Simulation summary

Q: What does PBEsol ΔSCF on r2SCAN+rVV10 geometries give for a C atom (in C5H14InO; bonded to H, O and 2 C) of reacted InMe2(OiPr) (turned into C5H14InO (with H from the slab, on O)) on α-cristobalite SiO<sub>2</sub>(101) surface with 4.9 single silanol groups per nm² (surface coverage 0.61 nm⁻²) (remark: its lab check passed, but had no case like this; other products may be lower)?
A: The C 1s XPS binding energy referred to the vacuum level of the surface before adsorption and calibrated to a single measured peak is 292.70 eV.

Task: estimate the PBEsol ΔSCF on r2SCAN+rVV10 geometries result for a C atom (in C3H9Si; bonded to 3 H and Si; one of 3 alike) of the adsorbed product of the step Si-H* + SiMe3(NMe2) → Si-SiMe3* + HNMe2 on silicon (100) surface in the 2×1 reconstruction with one hydrogen atom bonded to each dimer atom (surface coverage 0.85 nm⁻²) (remark: its lab check passed, but had no case like this; the product may have lower forms).
Answer: C 1s XPS binding energy referred to the vacuum level of the surface before adsorption and calibrated to a single measured peak 288.69 eV

Task: estimate the r2SCAN ΔSCF on r2SCAN+rVV10 geometries result for a C atom (in C2H6N; bonded to 3 H and N; one of 2 alike) of the adsorbed product of the step Ti(NMe2)4 → Ti(NMe2)3* + NMe2* on bare Ru(0001) (coverage 0.99 per nm²) (remark: its lab check passed, but had no case like this; the product may have lower forms).
Answer: C 1s core-level binding energy relative to E<sub>F</sub> (calibrated against one experimental peak) 285.25 eV

Q: What does r2SCAN ΔSCF on r2SCAN+rVV10 geometries give for a C atom (bonded to H and 2 C; one of 3 alike) of intact adsorbed pyridine on Ir(111) with a quarter monolayer of O adsorbed at fcc hollows in a (2×2) pattern (surface coverage 0.98 nm⁻²) (remark: its lab check passed, but had no case like this; at best metastable, as a reacted form is lower)?
A: The C 1s core-level binding energy relative to E<sub>F</sub> (calibrated against one experimental peak) is 284.65 eV.

Task: estimate the r2SCAN ΔSCF on r2SCAN+rVV10 geometries result for a C atom (in CH3; bonded to 3 H, and to 3 Mo of the surface) of reacted AlMe3 (split into C2H6Al (on O) and CH3 (on Mo)) on Mo(110) with half a monolayer of O adsorbed at three-fold hollows in a (2×1) pattern (surface coverage 0.89 nm⁻²) (remark: its lab check passed, but had no case like this; other products may be lower).
Answer: C 1s core-level binding energy relative to E<sub>F</sub> (calibrated against one experimental peak) 283.71 eV

Q: What does PBEsol ΔSCF on r2SCAN+rVV10 geometries give for a C atom (in C3H9Si; bonded to 3 H and Si; one of 3 alike) of the adsorbed product of the step O-H* + SiMe3(NMe2) → O-SiMe3* + HNMe2 on OH-terminated m-HfO<sub>2</sub>(001) (7.6 bridging OH nm⁻²) (surface coverage 0.95 nm⁻²) (remark: its lab check passed, but had no case like this; the product may have lower forms)?
A: The C 1s XPS binding energy referred to the vacuum level of the surface before adsorption and calibrated to a single measured peak is 288.99 eV.

Task: estimate the PBEsol ΔSCF on r2SCAN+rVV10 geometries result for a C atom (in C2H4O; bonded to H, O and C, and to O of the surface) of reacted MeCHO (bonded to the surface, from which H2O came loose) on amorphous Al<sub>2</sub>O<sub>3</sub> surface with OH at an areal density of 7.2 nm⁻² (surface coverage 0.90 nm⁻²) (remark: one small patch, and a learned potential made the glass; the surface is metastable, as it has a lower form; other products may be lower).
Answer: C 1s XPS binding energy referred to the vacuum level of the surface before adsorption and calibrated to a single measured peak 292.66 eV

Task: estimate the HSE06 ΔSCF on r2SCAN+rVV10 geometries result for a C atom (in a molecule with no bond to the surface; bonded to 2 H and 2 C; one of 2 alike) of intact adsorbed Ru(EtCp)2 on amorphous InGaZnO<sub>4</sub> surface with OH at an areal density of 6.9 nm⁻² (surface coverage 0.86 nm⁻²) (remark: its lab check passed, but had no case like this; one small patch, and a learned potential made the glass; the surface is metastable, as it has a lower form).
Answer: C 1s XPS binding energy referred to the vacuum level of the surface before adsorption and calibrated to a single measured peak 290.15 eV